Simulation summary

Q: What does RPBE give for NaKI$_2$ (R$\bar{3}$m, No. 166)?
A: The theoretical band gap is 3.75 eV.

Task: estimate the HSE06@PBE result for BaSrP4O12 (P2/m) (+1.5% shear strain between [100] and [010]).
Answer: theoretical band gap 7.03 eV

Task: estimate the B3LYP result for InSc$_2$BN$_4$ (P2/m, No. 10).
Answer: theoretical band gap 1.70 eV

Q: What does WC give for Ge$_3$SiO$_8$ (P2, No. 3) ((100) plane strained biaxially by -2.25%, remaining dimensions unchanged)?
A: The theoretical band gap is 3.11 eV.

Q: What does HSEsol give for beta-copper monochloride?
A: The theoretical band gap is 2.32 eV.
Measurements on CuCl (phase not stated) find a band gap of 3.43 eV (4.2 K).

Task: estimate the revPBE result for B$_4$SbAs$_2$P (P$\bar{4}$2m, No. 111).
Answer: theoretical band gap 0.90 eV

Q: What does hybrid DFT (HSE06) give for SnPbSSe (R3m, No. 160) (shear strain of +6.75% between the [1$\bar{1}$00] and [0001] directions)?
A: The theoretical band gap is 0.42 eV.

Q: What does DFT-PBE give for TiZr$_3$O$_6$Se$_2$ (Pm, No. 6)?
A: The theoretical band gap is 0.98 eV.

Q: What does GW (G₀W₀@PBEsol) give for cubic perovskite barium zirconium oxide (+1.5% biaxial strain parallel to (001))?
A: The theoretical band gap is 4.67 eV.
When unstrained BaZrO3 (cubic perovskite, Pm-3m) is measured, the band gap is 5.3 eV.

Task: estimate the DFT (LDA) result for Zn$_2$CdMgO$_4$ (I4/mmm, No. 139).
Answer: theoretical band gap 0.39 eV

Task: estimate the HSE03 result for Zr$_2$GeSiTe$_8$ (Pmmm, No. 47).
Answer: theoretical band gap 0.00 eV

Task: estimate the DFT (LDA) result for HfZrO$_4$ (hafnium zirconate) (I$\bar{4}$m2, No. 119).
Answer: theoretical band gap 4.02 eV

Task: estimate the GW (G₀W₀@PBE) result for 2H-zinc monoselenide.
Answer: theoretical band gap 2.36 eV
Experimentally, it has a band gap of 2.8 eV (wurtzite, 300 K, direct).

Q: What does HSE06@PBE give for CdSnO3 (C2/m) (+2.4% biaxial strain in the (100) plane)?
A: The theoretical band gap is 2.22 eV.
When unstrained CdSnO3 (perovskite) is measured, the band gap is 3.0 eV.

Q: What does r2SCAN+D3(BJ) give for InAuF$_4$ (Cmmm, No. 65) (remark: doubtful)?
A: The theoretical band gap is 0.30 eV.

Q: What does DFT (r2SCAN) give for SnGeSeTe (R3m)?
A: The theoretical band gap is 0.62 eV.

Task: estimate the GW (G₀W₀@PBE) result for ScIn2GaO6 (P-6m2).
Answer: theoretical band gap 2.92 eV

Q: What does DFT (LDA) give for Ni$_2$GeSi (Pmc2$_1$, No. 26) (-1.5% biaxial strain parallel to (100))?
A: The theoretical band gap is 0.00 eV.

Q: What does hybrid DFT (HSE06) give for ZrTiS$_4$ (P$\bar{3}$m1, No. 164)?
A: The theoretical band gap is 1.00 eV.

Q: What does PBE0@PBE give for SnPbO$_2$ (Pma2, No. 28)?
A: The theoretical band gap is 2.98 eV.

Task: estimate the PBE0@PBE result for SnSi$_5$Ge$_6$ (Pmm2, No. 25) (uniaxial strain ∥ [010]: -0.75%) (remark: doubtful: the step to a band edge, which was taken from another method's bands, may not hold here).
Answer: theoretical band gap 1.42 eV

Q: What does GFN1-xTB (tight binding) give for SiGe7 (Cm) (at 2 GPa)?
A: The theoretical band gap is 0.00 eV.

Task: estimate the optB88-vdW result for hexagonal close-packed yttrium.
Answer: theoretical band gap 0.00 eV
Experiment gives Y (P63/mmc) a band gap of 0 eV (α, a metal, no gap).

Q: What does PBEsol0 give for zinc-blende GaP (F-43m) (+2% biaxial strain in the (110) plane)?
A: The theoretical band gap is 2.66 eV.
Experimentally, unstrained GaP (F-43m) has a band gap of 2.24 eV (300 K).

Task: estimate the DFT (r2SCAN) result for hexagonal barium metatitanate (uniaxial strain ∥ [1$\bar{1}$00]: +1%).
Answer: theoretical band gap 2.21 eV
As measured, unstrained BaTiO3 (P4mm) has a band gap of 3.25 eV.

Task: estimate the DFT-PBE result for Ga$_5$InSb$_6$ (Cm, No. 8).
Answer: theoretical band gap 0.00 eV

Q: What does DFT-PBEsol give for SnCa$_6$GeO$_2$ (P4/mmm, No. 123) ((001) plane strained biaxially by +2.4%, remaining dimensions unchanged)?
A: The theoretical band gap is 0.00 eV.

Q: What does HSE06@PBE give for TaBiCa$_2$O$_6$ (I4/m, No. 87) (at p = 4 GPa)?
A: The theoretical band gap is 3.53 eV.

Q: What does DFT-PBEsol give for W$_3$Ti$_2$NbN$_6$ (P3m1, No. 156)?
A: The theoretical band gap is 0.00 eV.

Task: estimate the LAK result for B6N5As (Cm).
Answer: theoretical band gap 1.14 eV

Q: What does PBEsol0 give for Si$_3$H (P$\bar{3}$m1, No. 164) (+2% biaxial strain parallel to (0001))?
A: The theoretical band gap is 2.19 eV.

Task: estimate the revPBE result for BeAu2 (I4/mmm).
Answer: theoretical band gap 0.00 eV